Q: What does rigid-ion Morse (force field) give for Sr2ZrSnO6 [P4/mmm]?
A: The atomic volume is 14.0 Å³ per atom.

Task: estimate the HSE06@PBE result for SnGeSeTe [R3m, #160] (+2.25% shear strain between [0001] and [1-100]).
Answer: calculated E_gap 0.58 eV

Q: What does PBEsol give for NbGeO4 [Pc, #7] (on the lattice of NbZrO4)?
A: The mean nearest-neighbour distance is 1.946 Å and the mean distance between the germanium site and the 7 closest atoms is 2.084 Å.

Q: What does PBE+D3(BJ) give for HgPCl [R3m, #160]?
A: The calculated E_gap is 0.00 eV.

Q: What does PBE give for rutile tin(IV) oxide [P42/mnm, #136] (+1.5% biaxial strain in the (001) plane)?
A: The hole eff. mass (directional harmonic avg.) is 1.484 m0 and the mean in-plane normal stress in the tension-positive convention is 3.714 GPa.

Q: What does PBE give for CoAgAl2 [P4/mmm] (spins ferromagnetic)?
A: The N(E) within ~0.4 eV of E_F is 0.362 states/eV per atom, the degree of spin polarisation around E_F is 5.22 % and the max. atomic spin moment m_s is 0.543 Bohr magnetons.

Task: estimate the PBE result for Hf2Ta2NbC5 [R-3m].
Answer: N(E) within ~0.2 eV of E_F 0.258 states/eV per atom

Q: What does r2SCAN give for Ba2NiAl3O8 [P21, #4]?
A: The max. atomic spin moment m_s is 1.960 Bohr magnetons.